[SCAN] Sn2Ge2SSe7 (#8) (remark: doubtful: it includes the strain energy of another functional's geometry): formation energy = -0.2 eV/atom
[MACE-MPA-0 (machine-learned potential)] K2NbCl3Br3 (#160): formation energy = -1.6 eV/atom